ZrRhGe (F-43m), (111) surface
functional: DFT (r2SCAN)
surface energy: 1.49 J/m2

BiLiS$_{2}$ (111) surface (Fdd2)
functional: DFT (r2SCAN)
surface energy: 0.33 J/m2

NiBF$_{5}$ (314) surface (I$\bar{4}$)
functional: r2SCAN+U
surface energy: 0.35 J/m2

Fe7CoN2 (Fm-3m), (210) surface
functional: DFT (r2SCAN)
surface energy: 1.96 J/m2

Al$_{2}$Pd (110) surface (Fm$\bar{3}$m)
functional: DFT (r2SCAN)
surface energy: 1.39 J/m2

Zr$_{2}$Y (10$\bar{1}$1) surface (P6/mmm)
functional: DFT (r2SCAN)
surface energy: 1.50 J/m2

TaTi$_{3}$O$_{2}$ (10$\bar{1}$1) surface (P$\bar{6}$m2)
functional: DFT (r2SCAN)
surface energy: 2.21 J/m2

Ga$_{2}$Ru$_{5}$Hf$_{2}$ (191) surface (Cmcm)
functional: DFT (r2SCAN)
surface energy: 2.17 J/m2

BaSnS2 (P21/c), (010) surface
functional: DFT (r2SCAN)
surface energy: 0.25 J/m2

chalcopyrite GaAlAs2 (I-42d), (110) surface
functional: DFT (r2SCAN)
surface energy: 0.78 J/m2

bcc Cr (211) surface
functional: DFT (r2SCAN)
surface energy: 2.94 J/m2
expt.: Cr (Im-3m): mean surface energy 2.3 J/m² (solid-vapor, at the melting point)

ZrAl2Ge (Pmma), (001) surface
functional: DFT (r2SCAN)
surface energy: 1.09 J/m2

Al$_{5}$Ag$_{3}$S$_{9}$ (13$\bar{1}$) surface (C2)
functional: r2SCAN+rVV10
surface energy: 0.66 J/m2

Zn$_{2}$PtTa$_{4}$ (011) surface (Cmmm)
functional: DFT (r2SCAN)
surface energy: 2.37 J/m2

BeNi$_{2}$V (11$\bar{2}$3) surface (P6$_{3}$/mmc), without spin polarization
functional: DFT-PBEsol
surface energy: 2.80 J/m2

CsCuThSe3 (Cmcm), (011) surface
functional: DFT (r2SCAN)
surface energy: 0.42 J/m2